Calculated properties

[DD-PBE0 on HSE06 geometries] elemental silicon-I, O_i–V_Si center, charge +1, spin 1/2, about C2v symmetry, nucleus: Si with 4 Si at 2.36 Å, 5.74 Å from the atom with the most spin, mean of 4 alike (remark: the isotropic part lacks core polarization): isotropic ²⁹Si hyperfine coupling a = -10.7 MHz, axial ²⁹Si hyperfine coupling b (A∥ = a + 2b) = -1.48 MHz